Formula & Symmetry & Method & Result \\
\hline
CuPb4Te5Tl & I-4 & r²SCAN & density-of-states mass of the holes 1.375 mₑ; holes' distance to the next band at their edge 0.46 eV; complexity factor of the electrons 4.1 \\
Al5B4Mo4Ni3 & Pmmm & PBEsol, at 300 K with vibrations & volume at 300 K with vibrations by PBEsol 11.51 Å³ per atom \\
La3Ge & Cmcm & isotropic Eliashberg theory in PBEsol & superconducting temperature by isotropic Eliashberg theory 5.8 K \\
Hf2TiC2Cl2 & R-3m & r²SCAN+rVV10 & share of sunlight that a flat surface absorbs 57 %; plasmonic quality −ε1/ε2 at 633 nm 0.00; reflectance at 633 nm 29 %; contrast of the reflectance between polarisations at 633 nm 28 points \\